At the r²SCAN+rVV10 level, ordered Sb<sub>2</sub>Te<sub>0.5</sub>Se<sub>2.5</sub> (No. 14) shows a ΔE<sub>f</sub> of -0.25 eV/atom.
According to HSE06 hybrid DFT, GaAsSe (No. 156) has a calculated E<sub>g</sub>^dir of 1.39 eV and a calculated energy gap including spin-orbit interaction of 1.36 eV.